{"compound": "HfMn2Ni9", "space_group": "#123", "system": "under uniaxial strain of +0.75% in the [100] direction", "method": "GGA-PBEsol", "volume [Å³ per atom]": 11.4}
{"compound": "Cd2Zn3Ga3", "space_group": "#155", "method": "SG4", "volume [Å³ per atom]": 17.5}
{"compound": "ordered Cd0.4Hg0.2Mg0.4S0.8Se0.2", "space_group": "#5", "system": "ordered C2 structure with 56% unlike-atom pairs", "method": "GGA-PBEsol", "volume [Å³ per atom]": 19.7}
{"compound": "PdAu2In", "space_group": "#156", "system": "under uniaxial strain of -0.75% in the [11-20] direction", "method": "WC", "volume [Å³ per atom]": 17.8}